DFT results

W₅Sb₄ (I4/m) was studied in DFT-r2SCAN, where its λ at the reflectance dip equals 490 nm and its reflectivity at the dip equals 42 %.
Within DFT-r2SCAN, RuIr (P-6m2) is found to have a λ at the reflectance dip of 660 nm and a reflectivity at the dip of 66 %.
Sc₄Pd₂Zn (R-3m) was studied in DFT-r2SCAN, where its λ at the reflectance dip equals 460 nm and its reflectivity at the dip equals 33 %.
Hf2Cd (I4/mmm) was studied in DFT-r2SCAN, where its λ at the reflectance dip equals 500 nm and its reflectivity at the dip equals 50 %.
CaSc3Al8 (P3m1) was studied in DFT-r2SCAN, where its λ at the reflectance dip equals 440 nm and its reflectivity at the dip equals 54 %.
Sr2PtAu3Ge4 (P-4m2) was studied in DFT-r2SCAN, where its λ at the reflectance dip equals 400 nm and its reflectivity at the dip equals 38 %.
Ba₂NiAu₆Ge (R-3m) was studied in DFT-r2SCAN, where its λ at the reflectance dip equals 530 nm and its reflectivity at the dip equals 41 %.
BaMg2RhZn (P4/mmm) was studied in DFT-r2SCAN, where its λ at the reflectance dip equals 470 nm and its reflectivity at the dip equals 37 %.
Within DFT-r2SCAN, Mg₃Sc₂TaN₆ (C2/m) is found to have a λ at the reflectance dip of 720 nm and a reflectivity at the dip of 8 %.
ScIr₂Si (Cmcm) was studied in DFT-r2SCAN, where its λ at the reflectance dip equals 660 nm and its reflectivity at the dip equals 44 %.
La₃Mg₃Pd₂Pt (P-62m) was studied in DFT-r2SCAN, where its λ at the reflectance dip equals 390 nm and its reflectivity at the dip equals 40 %.
Within DFT-r2SCAN, AuBi (Cmcm) is found to have a λ at the reflectance dip of 490 nm and a reflectivity at the dip of 62 %.
Within DFT-r2SCAN, Y2Rh3CuGa4 (P-4m2) is found to have a λ at the reflectance dip of 520 nm and a reflectivity at the dip of 48 %.
Within DFT-r2SCAN, Y₅CuAu₄ (P4/mmm) is found to have a λ at the reflectance dip of 410 nm and a reflectivity at the dip of 30 %.
Sc₅Ni₄Pd (P4/mmm) was studied in DFT-r2SCAN, where its λ at the reflectance dip equals 550 nm and its reflectivity at the dip equals 32 %.
Mg₄CuAg₃ (P4/mmm) was studied in DFT-r2SCAN, where its λ at the reflectance dip equals 670 nm and its reflectivity at the dip equals 67 %.